First-principles data

compound	system	theory	remark	midgap formation energy [eV]	most stable charge state with the Fermi level at midgap [e]
AlAs	iron on the aluminum site, Δμ_i = 0 for all elements, relative to the elemental phases	r2SCAN with HSE06 band edges	not checked against measurements	2.02	0.00